Computed values

| Formula | Symmetry | System | Theory | Result |
|---|---|---|---|---|
| TiZrC | R3m, No. 160 | - | PW91 | resistivity–mean free path product in the basal plane 12.74 10⁻¹⁶ Ω m²; c-axis resistivity–mean free path product 22.19 10⁻¹⁶ Ω m² |
| WVGeSi3 | P4mm | - | PBEsol | resistivity–mean free path product in the basal plane 16.12 10⁻¹⁶ Ω m²; c-axis resistivity–mean free path product 45.99 10⁻¹⁶ Ω m²; polycrystalline Poisson's ratio ν (Hill average) 0.174; longitudinal sound velocity vl (polycrystalline) 7.141 km/s; vt (polycrystal) 4.484 km/s; elastic Debye temperature θD 619.8 K |
| Os | P63/mmc, No. 194 | 1.5 GPa | r2SCAN | resistivity–mean free path product in the basal plane 6.500 10⁻¹⁶ Ω m²; c-axis resistivity–mean free path product 4.332 10⁻¹⁶ Ω m² |
| alpha-Mg | - | 2 GPa | RPBE | resistivity–mean free path product in the basal plane 10.44 10⁻¹⁶ Ω m²; c-axis resistivity–mean free path product 9.345 10⁻¹⁶ Ω m² |
| Ga2La | P6/mmm, No. 191 | lattice parameters set to YGa2 values | PBEsol | resistivity–mean free path product in the basal plane 12.19 10⁻¹⁶ Ω m²; c-axis resistivity–mean free path product 20.81 10⁻¹⁶ Ω m² |
| WTa3 | P4/mmm | on the lattice of WMo3 | PBEsol | resistivity–mean free path product in the basal plane 4.520 10⁻¹⁶ Ω m²; c-axis resistivity–mean free path product 4.841 10⁻¹⁶ Ω m² |
| rock-salt LaS | Fm-3m | +3% biaxial strain in the (001) plane, other dimensions held | r2SCAN | resistivity–mean free path product in the basal plane 12.45 10⁻¹⁶ Ω m²; c-axis resistivity–mean free path product 11.02 10⁻¹⁶ Ω m²; total energy per atom referenced to zero strain 29.41 meV/atom; average in-plane normal stress (+ tensile, − compressive) 5.595 GPa |
| VTa3C2 | P3m1, No. 156 | - | PBEsol | resistivity–mean free path product in the basal plane 28.98 10⁻¹⁶ Ω m²; c-axis resistivity–mean free path product 32.12 10⁻¹⁶ Ω m²; polycrystalline Poisson's ratio ν (Hill average) 0.272; longitudinal sound velocity vl (polycrystalline) 5.800 km/s; vt (polycrystal) 3.245 km/s; elastic Debye temperature θD 458.4 K |
| Ag | Fm-3m, No. 225 | under biaxial strain of -1.5% in the (001) plane | revPBE | resistivity–mean free path product in the basal plane 8.757 10⁻¹⁶ Ω m²; c-axis resistivity–mean free path product 8.636 10⁻¹⁶ Ω m² |
| B2 CoAl | Pm-3m | +1.6% biaxial strain in the (001) plane, other dimensions held | PBEsol | resistivity–mean free path product in the basal plane 16.26 10⁻¹⁶ Ω m²; c-axis resistivity–mean free path product 18.64 10⁻¹⁶ Ω m²; total energy per atom referenced to zero strain 7.791 meV/atom; average in-plane normal stress (+ tensile, − compressive) 6.622 GPa |
| PdRuHfSi2 | I-4m2, No. 119 | - | PBEsol | resistivity–mean free path product in the basal plane 16.22 10⁻¹⁶ Ω m²; c-axis resistivity–mean free path product 8.826 10⁻¹⁶ Ω m²; polycrystalline Poisson's ratio ν (Hill average) 0.308; longitudinal sound velocity vl (polycrystalline) 5.731 km/s; vt (polycrystal) 3.021 km/s; elastic Debye temperature θD 406.7 K |
| hcp Li | P63/mmc, No. 194 | - | PBE | resistivity–mean free path product in the basal plane 9.354 10⁻¹⁶ Ω m²; c-axis resistivity–mean free path product 9.980 10⁻¹⁶ Ω m² |